Computed values

COOH adsorbed on Ir(111) precovered with 1.9 (EtCp) per nm², 1.61 nm² cell
functional: r2SCAN+rVV10//rev-vdW-DF2
remark: the same calculation in rev-vdW-DF2 missed its lab check on clean surfaces; the clean surface's cell may differ in width
change in adsorption energy from the clean surface (positive if weaker): 0.06 eV

HCOOH/Mo(110) with 2.3 acac nm⁻² preadsorbed, 1.75 nm² cell, acac: acetylacetonate
functional: RPBE//rev-vdW-DF2
remark: the same calculation in rev-vdW-DF2 missed its lab check on clean surfaces; the layer has a lower arrangement that the search missed; the clean surface's cell may differ in width
change in adsorption energy from the clean surface (positive if weaker): 0.81 eV